| Crystal | Space group | System | Method | Remark | Mean density of states in a window of roughly ±0.2 eV centred on EF [states/eV per atom] |
|---|---|---|---|---|---|
| rhombohedral PtPdTe2 | R3m, no. 160 | (11-20) surface, 8.0 Å film | GGA-PBE | - | 0.616 |
| cubic manganese | Fm-3m, no. 225 | (001) surface, 10.5 Å film | GGA-PBEsol | doubtful | 1.704 |
| orthorhombic NbTaHfC3 | Imm2, no. 44 | (010) surface, 6.7 Å film | r²SCAN+D3(BJ) | - | 0.234 |
| SnAg3 | - | thin film exposing the (100) face, about 7 Å thick, with Pd for the outermost Ag | GGA-PBEsol | doubtful | 0.369 |